Cu₃(PO₄)₂ (P-1); DFT-r2SCAN; B/G ratio 1.59; longitudinal wave speed c_L 5.62 km/s; shear sound velocity 3.29 km/s; Debye-averaged speed of sound 3.65 km/s; T_D 489 K; κ_min 1.4 W/m-K